Computed values

formula, symmetry, experiment, theory, result
monoclinic Fr2BiCu3F11, Cm, -, r2SCAN+U, shear modulus G 15 GPa; elastic modulus (E) 41 GPa
tetragonal silver thiogallate, I4/mcm, "AgGaS2 (I-42d): formation enthalpy = -302.8 kJ/mol (298 K, EMF)", DFT-r2SCAN, enthalpy of formation -0.56 eV per atom